compound & case & functional & remark & Pt Bader charge (ground state) [e] & Bader charge on core-ionised Pt, counting the hole's positive charge [e] \\
\hline
bare Pt(111) & surface Pt atom (bonded to 9 Pt, and to C of the adsorbate; 0.2 Å above the adsorbate-free surface's top heavy atom) beside the adsorbed product of the step GaMe3 → GaMe2* + Me*, coverage 0.94 per nm² & r2SCAN on r2SCAN+rVV10 geometries & the program warned about the relaxation's electronic state; the product may have lower forms & 0.07 & 0.09 \\